CAM-B3LYP predicts that MgHg2S3 (P3m1) has a bulk modulus of 61 GPa.
PBEsol predicts that Li6AsSb (P-6m2) has a bulk modulus of 33 GPa.